Calculated properties

Compound & Space group & Theory & Remark & Formation energy per atom [eV per atom] \\
\hline
Zr$_3$C & Immm & HSE06 & doubtful: it includes the strain energy of another functional's geometry & -0.5 \\